Computed values

one Ga atom on defect-free freestanding single-layer 1T-HfS2
functional: r²SCAN+rVV10
remark: this method missed its lab check
adsorption energy at the most stable site, relative to the isolated atom (positive = bound): 2.21 eV
adsorption energy at the most stable site relative to bulk Ga, negative if more stable than the bulk: 0.82 eV

Cl on the Ni site at the (011) twin boundary in MnP-type NiSi, solute concentration per unit boundary area: 1.51 nm⁻²
functional: PBEsol + Landauer transport
remark: the same calculation in r2SCAN missed its lab check on pure metals' clean boundaries; may not be converged
impurity-induced excess boundary resistance (resistance × area): 0.35 fΩ m²
resistance–area product (RA): 2.13 fΩ m²
average reflection probability R: 54.8 %
ballistic Landauer conductance per unit area: 0.2578 ×10¹⁵ S/m²

zinc-blende ZnSe (space group F-43m), interstitial Mo, with the pure elements as reservoirs
functional: rev-vdW-DF2 with HSE06 band edges
remark: a lower state may be missing; not checked against measurements
defect formation energy with EF halfway between the VBM and CBM: 4.09 eV
q minimizing the formation energy E_f(q) at EF = Eg/2 above the VBM: 2 e

one Pt atom on a substrate-free 1T-ZrS2 single layer with an isolated S vacancy in the upper atomic plane of S, at its adsorption site for approach from above
functional: r²SCAN+rVV10
remark: this method missed its lab check
out-of-plane position relative to the sheet centre plane: 1.54 Å

gas-phase reaction MoCl5(C2H4) → MoCl5 + C2H4
functional: PBE0-D3(BJ)
remark: this method missed its lab check
bond dissociation enthalpy at 298 K: 24.9 kJ mol⁻¹
ΔrS(298 K, 1 bar): 153 J/(mol K)

HgTl (space group Pm-3m)
functional: RPBE + Boltzmann transport with electron-phonon scattering
remark: the same calculation in r2SCAN missed its lab check; the mean free path is too short for Boltzmann transport to be reliable; the phonons aren't converged
electron-phonon resistivity ρe-ph at T = 295 K: 68.3 μΩ·cm
EMFP at 295 K (ρλ product / phonon-limited resistivity): 1.48 nm

Br-terminated Si(100)-(2×1), one Br per dimer atom, etch step (*Si)2(*SiBr)SiBr + H(g) → Si-H-Si, with the radical bridging the two atoms whose bond has parted (H• breaking the Si-Si back bond), periodic surface cell, 1.18 nm² in area
functional: HSE06-D3(BJ)//r²SCAN+rVV10
remark: this method missed its lab check on barriers; semilocal DFT tends to lower or remove radicals' barriers; the saddle covers only a later part of the step; the saddle covers only part of the step
backward reaction barrier: 0.28 eV

LaRhSi3 (space group I4mm), r2SCAN-relaxed structure
functional: r2SCAN
Fermi velocity averaged over the Fermi surface: 6.30 ×10⁵ m/s

Lu7Te (space group Cmcm), relaxed using the r2SCAN functional, a the shortest axis and c the longest
functional: PBEsol + Boltzmann transport with a constant mean free path
remark: the same calculation in r2SCAN missed its lab check; a lower, magnetic state may exist; so anisotropic that a polycrystal's value can lie far from the mean
Hall carrier concentration nH at 295 K (from the magnitude of the mean RH): 0.623 ×10²² cm⁻³
Hall mobility at 295 K divided by the mean free path in nm: 3.63 cm2/V·s

Si in place of one Ti atom 0.6 Å below the Si/Ti-terminated C54-TiSi2(131) surface, c > b > a cell setting
functional: BEEF-vdW on rescaled rev-vdW-DF2 geometries
remark: the same calculation in rev-vdW-DF2 missed its lab check on pure metals; metastable, as a structure with a displaced host atom lies lower
energy to replace one titanium atom with silicon using the elemental solids as reservoirs: 2.73 eV
segregation energy E_seg with respect to the same type of site at a depth of 4.6 Å (negative if this site is favoured): -1.12 eV

gaseous SiFClBrI, name: bromochlorofluoroiodosilane
functional: ωB97M-V without VV10//ωB97X-D3(BJ)
remark: not checked against measurements
mean static electronic polarisability: 13.6 Å^3

Ga-doped wurtzite Al0.75Sc0.25N with Ga on 16.7% of cation sites, stress-free, Al28Sc12Ga8N48 SQS supercell, one configuration, monodomain
functional: r²SCAN+rVV10
clamped-ion e33: -0.60 C m⁻²
e33 − e33^(0), with e33^(0) the clamped-ion term: 2.62 C m⁻²
elastic stiffness coefficient C33, clamped-ion contribution: 391 GPa

rutile TiO2 with 1 Al for Ti and 1 Ta for Ti in 8 formula units, lowest arrangement found, (110) film clamped to the lattice of SnO2, space group Cm, the ideal rutile cell's axes a ≤ b
functional: LDA
remark: not checked against measurements; functionals give different space groups; for one orientation of the dopants; the cell is polar, so this may be a frozen ferroelectric's response; undoped rutile TiO2 comes out much too soft; includes local shifts around the defects
ionic polarization calculated from formal charges: 48.7 μC/cm2

Mo substituting for Si at the coincidence interface of tetragonal MoSi2(110) with TiN(001), one antisite atom per 1.06 nm², 6:12 coincidence of surface cells, 1.7° rotation, TiN strained by 2.7% and -3.8%
functional: r2SCAN
remark: not checked against measurements; an idealized interface, with no sites tried inside the TiN
free-surface segregation energy from a substitutional site in bulk MoSi2 (negative if bound) (antisite atom on the TiN fracture surface): 1.59 eV

Re_Mo–H_ad defect pair in a free-standing trigonal-prismatic (2H) MoTe2 monolayer
functional: HSE06
remark: the same atoms are lower as another defect; a hybrid suits the metal reservoir poorly; not checked against measurements
formation energy when neutral (from hcp Re, H2 gas and bcc Mo): 2.68 eV

aqueous HF + Zr(OH)3(NHZr(OH)3) reaction that gives Zr(OH)3(NH2) + ZrF(OH)3, non-ionized species at 1 mol·L⁻¹ in pure water, solvent not modeled explicitly
functional: ωB97M-V/C-PCM//B3LYP-D4
remark: checked against only a few measurements
free energy of reaction ΔGr (T = 25 °C): -132.8 kJ mol⁻¹